Computed values

[GGA-PBE] Sc4Se3Te3, neutral Se_{Te} (3-fold site) in a sheet, 20-atom cell, from the pure elements: formation energy = -0.8 eV
[GGA-PBEsol] fluorite-type CoSi2 (Fm-3m), neutral Co interstitial, 24-atom cell, Co-rich: formation energy = -0.5 eV
[r2SCAN+D3(BJ)] W4S5Se3 (Cm), neutral Se vacancy (site 2 of 3), 24-atom cell, from the pure elements: formation energy = 3.1 eV
[MACE-MPA-0+D3(BJ) (machine-learned potential)] GaAlP2 (P3m1), neutral P vacancy (site 6 of 6), 36-atom cell, from the pure elements: formation energy = 2.9 eV
[optB88-vdW] Hf2Zr2CN3 (R-3m), neutral N vacancy (next to 6 Zr), 32-atom cell, from the pure elements (remark: doubtful: it includes the strain energy of another functional's geometry): formation energy = 3.7 eV
[GGA-PBEsol] gahnite (zinc aluminate), neutral V_{O}, 28-atom cell, from the pure elements (remark: doubtful: it includes the strain energy of another functional's geometry): formation energy = 6.0 eV
[PET-OMat-S (machine-learned potential)] SrSnP (P4/nmm), neutral Sr vacancy, 24-atom cell, from the pure elements: formation energy = 4.0 eV
[LDA] rhombohedral Ge3Si2 (R-3m, No. 166), neutral Ge_{Si} (next to 4 Ge), 30-atom cell, Ge-rich (remark: doubtful: it includes the strain energy of another functional's geometry): formation energy = 0.0 eV